Calculated properties

We ran HSE06 on r2SCAN geometries on an O atom (bonded to 1 In, 1 Ga and 2 Zn; 3.45 Å from the defect) at an O vacancy (charge 0; the missing O was bonded to 1 Ga and 3 Zn; nearest metals Ga at 1.6 Å, Zn at 1.7 Å, Zn at 2.5 Å, Zn at 2.6 Å and Zn at 3.7 Å) in amorphous InGaZnO4 with a low mass density of 5.24 g cm⁻³ (remark: such values missed their lab check; a learned potential made the glass) and found that its quadrupole coupling C_Q of ¹⁷O is -2.17 MHz.